DFT results

Within HSE06, N on the O site (N_O) in Ga2Na8O7 (P21/c) (4e (0.4, 0.7, 0.72)) is found to have a charge-state transition level (-/0) referenced to the VBM of 2.46 eV and a charge-state transition level (-/0) under the CBM of 1.52 eV.